Computed values

wurtzite-type Al0.75Sc0.25N(0001) capacitor with Si-terminated NiSi2(111) electrodes at zero bias, 8 cation planes thick, ordered alloy with zigzag chains of the rarer cation, fluorite-type NiSi2 strained to fit the film, abrupt single-domain model
functional: PBEsol with a finer k-mesh on r2SCAN+rVV10 geometries
remark: the same calculation in r2SCAN+rVV10 missed its lab check; includes any change in the interface's bonding
electron barrier change ΔΦn upon polarization switching (away from the electrode minus toward it): 0.11 eV

elementary step ScCl3* + AlCl2* → AlCl3* + ScCl2* on Al/Sc-terminated Al3Sc(111)
functional: harmonic transition-state theory on rev-vdW-DF2
remark: this method missed its lab check on barriers; the barrier may be too low, as DFT didn't follow the whole path
log10 of the forward reaction rate per site in s⁻¹ at unit coverages and 200 °C: 3.8
log10 of the forward reaction rate per site in s⁻¹ at unit coverages and 300 °C: 5.5
log10 of the forward reaction rate per site in s⁻¹ at unit coverages and 400 °C: 6.7
common logarithm of the rate constant of the back reaction in s⁻¹ per site, at 300 °C and unit coverages: 13.1

gaseous ZrC14H28O5 in the saturated vapor over solid Zr2(acac)2(OiPr)6, P-1 molecular crystal with 1 formula unit in the primitive unit cell
functional: rev-vdW-DF2
remark: this method missed its lab check on differences between like compounds; melting and decomposition are ignored; this method overstates metal-organics' vapor pressures, on average over tenfold; the volume may be wrong, to judge by measurements; this functional's sublimation energies depend on the pseudopotentials
mole fraction in the saturated vapor at a total pressure of 1 Torr: 0.0029

H3O⁺-assisted cleavage of the Si–N bond of SiF3-NH2 (a Si3N4 model cluster) by HF in water, 3 more waters included explicitly, 1 mol dm⁻³ etchant with its components already associated, proceeds associatively, not by the lowest path found
functional: PBE0-D3(BJ)/SMD//B3LYP-D4
remark: this method missed its lab check; ωB97M-V's Si-N barriers are far below those from measured etch rates
Gibbs energy of activation at 25 °C taken as the largest increase from the reactants or any preceding minimum: 75.3 kJ/mol

low-density a-InGaZnO4 (ρ = 5.53 g/cm³), Ga atom (neighbours O at 1.86, 1.86 and 1.89 Å; nearest metal Zn at 3.18 Å; 1.78 Å from the defect) with the most spin in its sphere at an O vacancy (charge +1; the missing O was bonded to 2 In and 1 Ga; nearest metals Ga at 1.8 Å, In at 2.4 Å, In at 3.0 Å, Zn at 3.1 Å and In at 3.4 Å)
functional: LAK on r2SCAN geometries
remark: not checked against measurements; a learned potential made the glass; it may ionize in a larger cell; the isotropic part lacks core polarization; this form is never the stable one in HSE06
⁶⁹Ga isotropic hyperfine coupling constant: 2435 MHz
gallium-69 principal hyperfine value of least magnitude: 2369 MHz
principal value of A(⁶⁹Ga) with the second-largest magnitude: 2371 MHz
⁶⁹Ga hyperfine tensor eigenvalue of greatest magnitude: 2566 MHz

the gas-phase reaction [Ag(iPr-amd)]2 → 2 Ag(iPr-amd), iPr-amd: N,N'-diisopropylacetamidinato
functional: a collision-limit estimate on ωB97M(2)//PBE0-D3(BJ)
remark: not checked against measurements
log10 of an upper bound on the high-pressure rate constant in s⁻¹ at 200 °C: -13.5
log10 of an upper bound on the high-pressure rate constant in s⁻¹ at 300 °C: -7.3
log10 of an upper bound on the high-pressure rate constant in s⁻¹ at 400 °C: -3.0

splitting of chemisorbed CHNH2 into adsorbed CHNH and a hydrogen adatom on Si-terminated TaSi2(10-12)
functional: harmonic transition-state theory on rev-vdW-DF2
remark: this method missed its lab check on barriers; the surface itself rearranges
log10(k1/s⁻¹), forward step, T = 200 °C: 4.8
log10(k1/s⁻¹), forward step, T = 300 °C: 6.3
log10(k1/s⁻¹), forward step, T = 400 °C: 7.3
common logarithm of the rate constant of the back reaction in s⁻¹ per site, at 300 °C and unit coverages: 2.6

4H-SiC(000-1) with bilayer-height steps and H termination away from the reaction site, reaction NH3(g) → NH2* + H* (dissociative adsorption; NH2 goes to the Si atom and H to the C atom) at an atom of a step's edge and the lower terrace's nearest (bare Si and bare C), 2.62 nm² simulation cell
functional: r2SCAN+rVV10
remark: this method missed its lab check on barriers; no saddle was found
barrier height with respect to the start of the path: 0.00 eV

the gas-phase silylation AlH(CH3)2 + SiHCl3 → Al(SiCl3)(CH3)2 + H2
functional: PW6B95-D3(BJ)//ωB97X-D3(BJ)
remark: not checked against measurements
activation enthalpy ΔH‡ at 298 K for the singlet pathway from isolated reactants: 82.3 kJ/mol

clean Ge(001)-2×1, neutral P atom on Ge's site, 1.28 nm² cell
functional: RPBE//r2SCAN+rVV10
remark: r2SCAN+rVV10 missed its lab check
layer-9-to-top-layer segregation energy, negative values favour segregation: -0.60 eV
E_seg(9→2), negative = favourable: -0.49 eV
segregation energy from the ninth to the third atomic layer (between the dimer rows), negative if favourable: -0.11 eV
segregation energy to the 3rd atomic layer from the 9th, under a dimer row (negative = energetically favored): -0.56 eV
fourth-layer segregation energy between the dimer rows, referenced to the ninth layer, negative if favourable: -0.12 eV
energy of the atom in the fourth layer under a dimer row relative to the ninth layer: -0.44 eV

a-Al2O3 (7.2 OH/nm²), Mo(CO)6 adsorbed on a full inhibitor layer of benzotriazole (bound by benzotriazole + OH* → C6H4N3* + H2O; 3.6 per nm²), less one molecule per cell,, 1.11 nm² periodic slab model
functional: ωB97M-V//r2SCAN+rVV10
remark: not checked against measurements; includes a rearrangement of the surface; one patch of a glass that a learned potential made; the slab has a lower form
molecular ΔE_ads (negative for binding): -0.88 eV

amorphous Ta4N5 with one added Rh atom, initially placed in the largest voids and relaxed, averaged over sites
functional: DFT-r2SCAN
remark: a learned potential made the glass
q_Bader(Rh) at the energy minimum: -0.48 e
Bader volume of Rh at its equilibrium site: 18.1 Å^3
magnetic moment on Rh at its relaxed site: 0.0 Bohr magnetons
shortest interatomic distance from Rh after relaxation: 2.19 Å

β-Ga2O3 (C2/m) with Ti on 4.17% of the Ga sites (1.6×10²¹ cm⁻³), periodic array of neutral dopants, site beside 6 O, at the undoped r2SCAN lattice, site symmetry m, no spin-orbit coupling
functional: LAK on r2SCAN geometries
remark: not checked against measurements; dopant states pin the Fermi level, so the carrier count is an estimate
EF − EC (rigid-band approximation, undoped host at the same electron concentration): 0.131 eV
electronic density of states at EF from the undoped band structure, rigidly filled with the same number of conduction electrons: 3.7e+20 per eV per cm³

reaction N2H4* + CH3O* → CH3OH* + NH2NH* on N-terminated ε-TaN(10-11)
functional: rev-vdW-DF2
remark: not checked against measurements
ΔE_rxn (species adsorbed separately): 0.34 eV

isolated neutral Zn–Rh diatomic system, lowest electronic state found, interaction energy divided by the bare nuclear Coulomb repulsion
functional: scalar-relativistic r2SCAN
remark: not checked against measurements
screening function χ at an internuclear separation of 0.7 Å: 0.0216
screening function χ at an internuclear separation of 0.8 Å: 0.0146
screening function χ at an internuclear separation of 0.9 Å: 0.0102
screening function χ at an internuclear separation of 1 Å: 0.00708
screening function χ at an internuclear separation of 1.1 Å: 0.00491
screening function χ at an internuclear separation of 1.2 Å: 0.00338

formation of MoBr4* and NH3* from Mo(NH3)Br4* on the Mo/N-terminated (001) facet of β-phase Mo2N
functional: harmonic transition-state theory on rev-vdW-DF2
remark: this method missed its lab check on barriers; the program warned about an electronic state; no saddle was found on the path
common logarithm of the rate constant of the back reaction in s⁻¹ per site, at 300 °C and unit coverages: 3.1

a Ge dangling bond (backed by two Ge and one O) near the interface of Al2O3 on Ge(001), 0.9 Å into the Ge from interface 1, the upper (001) face of Ge against Al2O3, total charge +1, reaction: Ge-H + H in a bond of the channel → bare Ge + H2
functional: DFT-HSE06
remark: one path at one site in one model; the bonds that change differ from those named; not checked against measurements
EIS − [E(DB⁰) + E(H2, gas) + E(h⁺ at Ge VBM)]: 0.62 eV
saddle-point energy measured from the separated neutral dangling bond, H2 in vacuum and a hole at the valence band maximum of germanium: 1.54 eV

Pca2₁ ZrO2 with 3.12% Ba on cation sites, compensated by vacancies on 1.56% of O sites, lattice-matched to the polar phase's (001) plane under -3% biaxial strain, own minimum-energy orientation, cation disorder from a single Zr31BaO63 SQS
functional: HSE06 on r2SCAN+rVV10 geometries
remark: not checked against measurements
calculated E_gap (counting any defect levels): 5.32 eV

Si-O acid hydrolysis of Si(OH)F2-OH by H3O⁺(aq), with 3 extra explicit water molecules and 1 M etchant, via an associative route
functional: DLPNO-CCSD(T)/CBS//B3LYP-D4 plus ωB97M-V/SMD solvation
remark: this method missed its lab check; probably too high, as the hydronium must stay beside the bond
Gibbs free energy of association of the separated reactants into the reactant complex at 25 °C: 30.1 kJ/mol
G_rel of the 1st TS (forming Si–O bond, 25 °C, zero at separated reactants): 63.5 kJ/mol
free energy of intermediate 1 (adduct) at 25 °C with respect to the separated reactants: 58.1 kJ/mol
ΔG(IM2) relative to isolated reactants (adduct, T = 25 °C): 60.7 kJ/mol
Gibbs energy ΔG at 25 °C of the third intermediate (an adduct) referenced to infinitely separated reactants: 58.5 kJ/mol
relative Gibbs energy of TS4 (Si-O bond breaking, 25 °C, separated reactants set to zero): 61.1 kJ/mol

amorphous In-Ga-Zn oxide (In:Ga:Zn = 3:1:1), O atom (bonded to 2 In and 2 Zn; to 3 In and 1 Zn without the defect; 3.66 Å from the defect) at an O vacancy (charge 0; the missing O was bonded to 4 In; nearest metals In at 1.9 Å, In at 2.0 Å, In at 2.6 Å, In at 2.6 Å and In at 3.6 Å)
functional: DFT-r2SCAN
remark: not checked against measurements; a learned potential made the glass; with the core hole its sign may differ
O 1s BE shift (initial state only) vs. mean O BE of the defect-free film: 0.09 eV
change in the atom's initial-state O 1s binding energy on introducing the defect: -0.28 eV

bare TiN(100), surface Ti atom (bonded to 5 N, and to N of the adsorbate; 0.1 Å below the adsorbate-free surface's top heavy atom) beside intact adsorbed NF3, coverage 0.86 per nm²
functional: r2SCAN+rVV10
remark: at best metastable, as a reacted form is lower
shortest Ti-N bond distance: 2.04 Å
length of the longest titanium–nitrogen bond: 2.13 Å
d(Ti–N_ads): 2.39 Å

H3PO4-assisted Si-N hydrolysis step in aqueous etching of SiCN (modeled by the Si(NH2)3-NHSi(CH3)3 cluster), with 3 extra explicit water molecules and 1 M etchant, via an associative route
functional: r2SCAN-D4/SMD//B3LYP-D4
remark: this method missed its lab check; the vibrations don't confirm a saddle; probably overstates the barrier, as another protonated group would leave first; ωB97M-V's Si-N barriers are far below those from measured etch rates
activation free energy at 25 °C (largest rise from the reactants or any earlier minimum, on or off the pathway): 85.8 kJ/mol
lg(k/s⁻¹) per bond from Eyring theory at 25 °C and c(etchant) = 1 mol/L: -2.2

O vacancy near the amorphous Al2O3/amorphous InGaZnO4 interface, mixed Ga/In coordination (1 Ga, 2 In), 1.5 Å inside a-InGaZnO4 from interface 1
functional: DFT-r2SCAN
remark: one site in one model; one charge is only metastable; the glass itself may hold the carrier; a nearby site is lower; a lower state of another sort isn't counted; the carrier is trapped on other atoms nearby; a lower structure may be missing; the same calculation in HSE06 missed its lab check
trap energy ET − EV for the +2/+1 transition, with respect to the a-InGaZnO4 valence band: 1.81 eV
trap energy ET − EV for the +2/0 transition, with respect to the a-InGaZnO4 valence band: 1.73 eV

BaTiO3 crystallized in a perovskite lattice, (111) film at 0% biaxial strain, space group Cm, pseudocubic axes a ≤ b ≤ c
functional: DFT-PBEsol
remark: the same calculation in PBEsol on the r2SCAN+rVV10 structure missed its lab check; functionals give different space groups
aa component of the electronic dielectric tensor: 6.06
ε^∞_bb: 5.98
high-frequency dielectric constant along c: 6.00